Hf2Sn (space group I4/mmm)
functional: r²SCAN
formation energy: -0.33 eV/atom

AgCdAsS4 (space group I-4), on the lattice of AgZnAsS4
functional: AM05
calculated band gap: 1.43 eV

nickelous oxide (NiO) (space group R-3m), -3% uniaxial strain along [1-100]
functional: PBEsol
lattice constant a: 2.864 Å
lattice constant c: 7.184 Å
density: 7.151 g/cm³
mean distance to the nearest neighbour: 2.042 Å
shortest distance from Ni to its first shell of neighbours: 2.042 Å
longest distance from Ni to its first shell of neighbours: 2.062 Å
experiment: unstrained NiO (NaCl type, rhombohedrally distorted, R-3m): a = 4.18 Å; unstrained NiO (trigonal, R-3m): density = 6.79 g/cm³ (296 K, X-ray density)

Rb2PdF5 (space group P4/mmm), +2.4% biaxial strain in the (100) plane, other dimensions held
functional: SevenNet-l3i5 (machine-learned potential)
energy relative to the unstrained cell: 4.136 meV/atom
mean in-plane stress, positive in tension: 1.240 GPa